Calculated properties

At the B3LYP+D4 level, a neutral O vacancy in Sr2Ca2Sb2O in Imm2 (35-atom cell) shows a calculated HOMO-LUMO gap of 1.180 eV.
According to PBE, substitutional Hf on the La site in Sr2LaRuO6 in R-3 (sublattice concentration 1/4) (remark: not the ground state) has a calculated HOMO-LUMO gap of 0.000 eV.
At the PBE+D3(BJ) level, a Sn-for-Ga substitution (site 1 of 4) in ordered GaTe$_{0.25}$Se$_{0.5}$S$_{0.25}$ in P3m1, no. 156 (25% Sn doping) shows a calculated HOMO-LUMO gap of 0.000 eV.
At the PBE+D3 level, a neutral vacant Ga site in CuPt-ordered Ga$_{0.5}$In$_{0.5}$As in R3m, no. 160 (28-atom host supercell) shows a calculated HOMO-LUMO gap of 0.000 eV.
At the PBE level, a Pb-for-In substitution (next to 4 P) in ordered In$_{0.5}$Ga$_{0.5}$P$_{0.75}$As$_{0.25}$ in R3m, no. 160 (1 out of 8) shows a calculated HOMO-LUMO gap of 0.000 eV.
At the rSCAN level, Bi substituting for Sn in SnSiC2 in P63mc (25% Bi) shows a calculated HOMO-LUMO gap of 0.325 eV.
According to PW91, neutral antisite Ir on the Si sublattice in IrSi (iridium silicide) in P2$_{1}$3, no. 198 (32-atom host supercell) has a calculated HOMO-LUMO gap of 0.000 eV.
According to LDA, ordered GaTe$_{0.5}$Se$_{0.25}$S$_{0.25}$ in P3m1, no. 156 has a calculated HOMO-LUMO gap of 0.187 eV.
According to PBEsol, a neutral H interstitial in Pb2SnSe3 in P2/m (24-atom cell) has a calculated HOMO-LUMO gap of 0.000 eV.
At the revPBE+D3(BJ) level, neutral antisite Ga on the As sublattice in GaAs (gallium arsenide) in P3m1, no. 156 (36-atom host supercell) shows a calculated HOMO-LUMO gap of 0.000 eV.
At the HSE06 level, a neutral Mo vacancy in WMoS2Se2 in P-6m2 (24-atom cell) (remark: doubtful: the moment doesn't fit the electron count, so bands are partly filled on this k-mesh) shows a calculated HOMO-LUMO gap of 0.000 eV, a total spin magnetic moment of the cell of 1.5 μ_B and a largest atomic spin magnetic moment of 0.182 μ_B.
According to HSE06, a neutral Pb vacancy (site 1 of 3) in Pb3GeSi3C5 in P3m1 (36-atom cell) (remark: doubtful: the step to a band edge, which was taken from another method's bands, may not hold here) has a calculated HOMO-LUMO gap of 0.000 eV.